| Compound | Symmetry | System | Theory | Result |
|---|---|---|---|---|
| Mn5C2 (manganese carbide) | C2/c | spin polarisation off | r2SCAN | formation energy per atom 0.25 eV per atom |
| Rb3Cu3P2 (rubidium copper phosphide) | R-3m | - | r2SCAN | high-frequency dielectric constant ε_∞ (r2SCAN) 6.28 |